* PtSb (space group P21/m): r²SCAN unscreened plasma energy of free electrons 7.19 eV, least unscreened plasma energy over polarisations 6.22 eV, lowest plasmon 17.38 eV, plasmonic quality −ε1/ε2 at 633 nm 0.28, sunlight absorbed by an opaque piece 32 %, daylight through a 10 nm film 20 %
* MgGaSn (space group P-1, No. 2): r²SCAN unscreened plasma energy of free electrons 6.06 eV, least unscreened plasma energy over polarisations 4.90 eV, lowest plasmon 13.16 eV, plasmonic quality −ε1/ε2 at 633 nm 0.82, sunlight absorbed by an opaque piece 26 %, daylight through a 10 nm film 17 %
* Sc3Au4Al2 (space group C2/m, No. 12): r²SCAN unscreened plasma energy of free electrons 4.17 eV, least unscreened plasma energy over polarisations 3.17 eV, lowest plasmon 12.20 eV, plasmonic quality −ε1/ε2 at 633 nm 0.18, sunlight absorbed by an opaque piece 42 %, daylight through a 10 nm film 31 %
* Ni2RhZn (space group I4/mmm, No. 139): r²SCAN unscreened plasma energy of free electrons 4.72 eV, least unscreened plasma energy over polarisations 4.09 eV, plasmonic quality −ε1/ε2 at 633 nm 0.41, sunlight absorbed by an opaque piece 33 %, daylight through a 10 nm film 17 %, width of hyperbolic range 0.00 eV
* La6CoIn2 (space group C2/m): r²SCAN unscreened plasma energy of free electrons 2.41 eV, least unscreened plasma energy over polarisations 2.30 eV, lowest plasmon 10.75 eV, plasmonic quality −ε1/ε2 at 633 nm 0.13, sunlight absorbed by an opaque piece 42 %, daylight through a 10 nm film 25 %
* Sr2Pd2Pt (space group C2/c, No. 15): r²SCAN unscreened plasma energy of free electrons 2.52 eV, least unscreened plasma energy over polarisations 2.12 eV, lowest plasmon 6.78 eV, sunlight absorbed by an opaque piece 51 %, daylight through a 10 nm film 33 %, width of hyperbolic range 0.00 eV
* Zr2Ni2Si (space group C2/c, No. 15): r²SCAN unscreened plasma energy of free electrons 3.00 eV, least unscreened plasma energy over polarisations 2.64 eV, lowest plasmon 16.90 eV, plasmonic quality −ε1/ε2 at 633 nm 0.19, sunlight absorbed by an opaque piece 41 %, daylight through a 10 nm film 29 %
* MgPd2Bi (space group P4/mmm, No. 123): r²SCAN unscreened plasma energy of free electrons 5.55 eV, least unscreened plasma energy over polarisations 5.07 eV, lowest plasmon 10.68 eV, plasmonic quality −ε1/ε2 at 633 nm 0.40, sunlight absorbed by an opaque piece 35 %, daylight through a 10 nm film 25 %